DFT results

Formula, Case, Theory, Remark, Change in initial-state Ga 2p binding energy caused by the defect at one atom 3.9 Å from its centre [eV], Change in initial-state O 1s binding energy caused by the defect at one atom 4.3 Å from its centre [eV], Change in initial-state Al 2p binding energy caused by the defect at one atom 4.4 Å from its centre [eV], Initial-state contribution to the defect-induced O 1s binding-energy shift ΔE_B of an individual atom 4.6 Å from the defect center (algebraically lower of 2 distinct shifts at that distance) [eV], "Initial-state ΔBE(O 1s) due to the defect (single atom, higher ΔBE of 2 site types 4.6 Å from defect center) [eV]", Change in initial-state O 1s binding energy caused by the defect at one atom 5.2 Å from its centre [eV]
amorphous Al2O3 on an amorphous In3GaZn2O8 substrate, "In vacancy with added 2 H (charge +1; 1.5 Å into the amorphous In3GaZn2O8 from the interface; nearest its centre are Zn at 1.3 Å, O at 1.3 Å and H at 1.6 Å) in a stack", PBEsol on HSE06 geometries, atoms' shifts narrowly missed their lab check; one small model of the interface; includes a wider rearrangement of the stack, 0.40, -0.44, 0.39, 0.31, 0.52, -0.05